Computed values

| crystal | symmetry | system | method | remark | conduction-band effective mass [m_e] | experiment |
|---|---|---|---|---|---|---|
| trigonal lanthanum scandate | P3m1, No. 156 | lattice parameters set to GdScO3 values | DFT (PBE) | - | 1.08 | - |
| tetragonal SrPbTi2O6 | P4/mmm, No. 123 | (001) biaxial strain, ε = +1.2% | r2SCAN meta-GGA | - | 0.69 | - |
| MgSn2ZnO4 | P4mm | - | r²SCAN+rVV10 | - | 0.37 | - |
| monoclinic Au2BiS3 | P21/c, No. 14 | - | DFT (PBE) | - | 1.19 | - |
| rhombohedral BiFeO3 | R3c | +1.5% biaxial strain in the (0001) plane, other dimensions held | DFT (PBEsol) | doubtful | 5.52 | - |
| cubic KSrHfBiO6 | F-43m, No. 216 | (111) biaxial strain, ε = -1.5% | DFT (PBE) | doubtful | 0.36 | - |
| Pb2ZrTiO6 | Pmm2 | - | SCAN | doubtful | 1.13 | - |
| rhombohedral PbMgSeTe | R3m, No. 160 | - | DFT (PBEsol) | - | 0.22 | - |
| orthorhombic NaLaSn2O6 | Pmm2, No. 25 | - | DFT-LDA | - | 0.24 | - |
| trigonal ordered Sn0.5Si0.5C | P3m1, No. 156 | -2% uniaxial strain parallel to [0001] | PW91 | - | 0.39 | - |
| cubic Pb2BiTaO6 | Fm-3m, No. 225 | - | DFT-LDA | - | 0.31 | - |
| rhombohedral SnZnSe2 | R-3m, No. 166 | - | AM05 | doubtful: the gap is so narrow that the bands may be inverted | 0.15 | - |
| monoclinic ordered Mg0.25Cd0.5Hg0.25Te | Pm, No. 6 | -2.25% uniaxial strain parallel to [010] | DFT (PBEsol) | - | 0.06 | - |
| trigonal titania | P3221, No. 154 | (0001) biaxial strain, ε = +1.5% | AM05 | - | 1.14 | unstrained TiO2 (anatase, I41/amd): electron mass 1 m_e (single crystal) |
| monoclinic PbCd3Se4 | Cm, No. 8 | (100) biaxial strain, ε = -2.4% | PW91 | doubtful: the k-points may have missed a band edge, or a crossing of bands | 0.37 | - |
| orthorhombic ordered W0.5Mo0.5Se2 | Pmmn, No. 59 | (010) biaxial strain, ε = +1% | PBE+D3(BJ) | doubtful: the k-points may have missed a band edge, or a crossing of bands | 0.81 | - |
| tetragonal barium indium niobate | P4/mmm, No. 123 | - | WC | - | 0.43 | - |
| SnSiO4 | P-421m | +0.75% biaxial strain in the (001) plane | PBE+D3 | - | 0.26 | - |
| tetragonal GaBN2 | P-4m2, No. 115 | - | AM05 | - | 0.45 | - |
| tetragonal Mg3Sn2O5 | I4/mmm, No. 139 | - | revPBE | - | 0.29 | - |
| hexagonal ordered W0.5Mo0.5SeTe | P-6m2, No. 187 | - | LDA (VWN) | - | 0.69 | - |
| hexagonal Ge2Sb2Te5 | P-3m1 | - | r2SCAN meta-GGA | doubtful: the gap is so narrow that the bands may be inverted | 0.05 | - |
| Ta2Nb4S15 | Cm | - | rSCAN | - | 0.63 | - |
| monoclinic Mg2CdZn3O6 | Cm, No. 8 | -0.75% uniaxial strain parallel to [001] | vdW-DF-cx | - | 0.20 | - |